Simulation summary

| formula | system | functional | remark | ¹³C hyperfine tensor eigenvalue with the smallest absolute value [MHz] | middle principal component of the carbon-13 HFC tensor (ordered by magnitude) [MHz] | principal ¹³C hyperfine coupling constant of largest magnitude [MHz] | core spin-polarisation contribution to the ¹³C Fermi contact term [MHz] |
|---|---|---|---|---|---|---|---|
| 4H-SiC | Fe atom occupying a Si lattice site, 4H polytype, charge -2, spin 2, on the hexagonal site of Si, about Cs symmetry, nucleus: C with 3 Si at 1.82 Å and 1 Fe at 2.04 Å, 2.04 Å from the atom with the most spin, mean of 2 alike | HSE | sensitive to the k-mesh | -0.56 | -4.80 | -5.12 | -0.51 |